{"compound": "a shorted capacitor of tetragonal (P4mm) BaTiO3 (001) between Ni-ended NiAl(001) electrodes", "system": "16 cation planes thick, ending in TiO2 below and BaO above, CsCl-type NiAl strained to fit the film, abrupt single-domain model, polarized toward the top interface, reached by spontaneous reversal from the opposite polarity, at the interface that the polarization points away from", "method": "r2SCAN+rVV10", "remark": "not checked against measurements", "Ti(film)–Al(electrode) contacts per unit interface area [per nm²]": 6.4, "shortest contact distance between film Ti and electrode Al atoms [Å]": 3.35, "mean separation of film Ti and electrode Al atoms in contact across the interface [Å]": 3.35}
{"compound": "short-circuited capacitor of tetragonal P4mm BaTiO3(001) with Co-terminated CoAl(001) electrodes", "system": "16 cation planes thick, ending in TiO2 below and BaO above, CsCl-type CoAl strained to fit the film, abrupt single-domain model, polarized toward the top interface, at the interface that the polarization points away from", "method": "r2SCAN+rVV10", "remark": "not checked against measurements", "Ti(film)–Al(electrode) contacts per unit interface area [per nm²]": 6.4, "shortest contact distance between film Ti and electrode Al atoms [Å]": 3.26, "mean separation of film Ti and electrode Al atoms in contact across the interface [Å]": 3.26}